Calculated properties

CaMg2Ga4 in I4/mmm was studied in r2SCAN, where its magnetic moment per atom equals 0.00 μ_B/atom.
A cobalt interstitial in monoclinic wolframite ScNbO₄ was studied in r2SCAN, where its Co–host binding energy for a single guest atom equals -2.66 eV, its volume change on inserting one Co atom equals 8.8 Å^3 and its change in total magnetic moment of the cell on adding one Co atom equals 1 μ_B.
Cd₄BeTe₅ in I4̄ was studied in r2SCANh, where its calculated min. direct gap equals 2.08 eV, its ρ equals 5.68 g/cm3 and its signed distance to the hull of all other phases (positive above) equals 16 meV/atom.
MgSi(BO₃)₂ in R3̄ was studied in r2SCAN, where its ρ equals 3.46 g/cm3, its signed distance to the hull of all other phases (positive above) equals 60 meV/atom and its E_coh equals 6.33 eV/atom.
Within r2SCAN, La4Ir6O19 in I23 (remark: the magnetic order is undecided) is found to have a magnetic moment per atom of 0.00 μ_B/atom.
Within r2SCAN+rVV10, Cu₂In₂Te₃S in C2 is found to have a ρ of 5.86 g/cm3, a signed distance to the hull of all other phases (positive above) of 20 meV/atom and an E_coh of 3.41 eV/atom.
Within r2SCAN, a (110) slab of Sc₃IrC₄ in C2/m is found to have a vacuum work function of 3.60 eV.
Within r2SCAN+rVV10, BiScO₄ in Cmmm is found to have a ΔHf of -2.20 eV/atom.